formula & symmetry & method & remark & result \\
\hline
HfZrFe2H6 & Amm2 & r²SCAN & - & site magnetic moment (max.) 1.16 μB; magnetic polarization J 0.00 T; absolute value of the spin polarization at E$_{F}$ 0.0 %; E(lowest non-FM order) − E(FM) -55 meV per magnetic atom \\
BaMnFe$_{4}$O$_{8}$ & P-62m & r2SCAN+U & - & site magnetic moment (max.) 4.29 μB \\
rutile VO2 & P42/mnm & r2SCAN+U+rVV10 & - & site magnetic moment (max.) 0.84 μB; magnetic polarization J 0.40 T; E(lowest non-FM order) − E(FM) 6 meV per magnetic atom \\
TaBr2F2 & Cmce & r2SCAN+rVV10 & - & site magnetic moment (max.) 0.42 μB; magnetic polarization J 0.00 T; E(lowest non-FM order) − E(FM) -33 meV per magnetic atom \\
Li$_{3}$Mn$_{2}$In$_{3}$O$_{8}$ & P3m1 & r2SCAN+U & - & site magnetic moment (max.) 3.96 μB; magnetic polarization J 0.00 T; E(lowest non-FM order) − E(FM) -177 meV per magnetic atom \\
Cs$_{3}$Mn$_{2}$F$_{9}$ & C2 & r2SCAN+U+rVV10 & the magnetic order is undecided & site magnetic moment (max.) 3.22 μB; magnetic polarization J 0.39 T; E(lowest non-FM order) − E(FM) 0.0 meV per magnetic atom \\
A-site-ordered perovskite BaLaCo$_{2}$O$_{6}$ & P4/mmm & r²SCAN & - & site magnetic moment (max.) 1.99 μB; absolute value of the spin polarization at E$_{F}$ 44 % \\
CePt2Be2 & P-3m1 & GGA-PBE & - & site magnetic moment (max.) 0.40 μB; magnetic polarization J 0.06 T; absolute value of the spin polarization at E$_{F}$ 58 %; E(lowest non-FM order) − E(FM) 0.0 meV per magnetic atom \\
MnPtBe & P-62m & r²SCAN & - & site magnetic moment (max.) 3.89 μB; magnetic polarization J 0.40 T; absolute value of the spin polarization at E$_{F}$ 4 %; E(lowest non-FM order) − E(FM) -28 meV per magnetic atom \\
AgMn2Se3 & Cmc21 & r2SCAN+rVV10 & - & site magnetic moment (max.) 4.12 μB; magnetic polarization J 0.71 T; absolute value of the spin polarization at E$_{F}$ 100 %; E(lowest non-FM order) − E(FM) 33 meV per magnetic atom \\
Ca2TiReO6 & P21/c & HSE & - & site magnetic moment (max.) 1.38 μB; magnetic polarization J 0.00 T; E(lowest non-FM order) − E(FM) -64 meV per magnetic atom \\
Rb$_{4}$CuO$_{4}$ & P-1 & r²SCAN & - & site magnetic moment (max.) 1.02 μB; magnetic polarization J 0.00 T; E(lowest non-FM order) − E(FM) -3 meV per magnetic atom \\